Simulation summary

r2SCAN run on WTeO6 (P6/mmm) finished: formation energy = -1.6 eV atom⁻¹
HSE06+D3(BJ) run on triclinic Pb4H6Cl10Si4 (P-1) finished: calculated electronic band gap = 2.9 eV
PBEsol run on tetragonal ordered Hf0.5Zr0.5IrCoIn (P-4m2), -2.4% biaxial (001) strain at constant perpendicular cell length finished: avg. in-plane stress (+ = tension) = -10.81 GPa
vdW-DF2 run on hexagonal YAu3B2 (P6/mmm) finished: electronic density of states near the Fermi level (within about 0.2 eV) = 0.579 states/eV per atom
HSE06 run on rhombohedral In6GaP2Sb5 (R3m), 6 GPa finished: calculated electronic band gap = 0.0 eV
PBEsol run on rhombohedral TiRuO3 (R3c) finished: mh* (harmonic average over directions) = 0.572 m_0
r2SCAN run on tetragonal Ti2Pd5Cu (I4/mmm), in the Mn2Pd5Cu lattice finished: electronic density of states near the Fermi level (within about 0.2 eV) = 0.691 states/eV per atom, DOS spin polarization near EF = 83.15 %, largest atomic spin magnetic moment = 0.519 μ_B
r2SCAN run on rhombohedral BaCu4Sb2 (R-3m) finished: calculated electronic band gap = 0.0 eV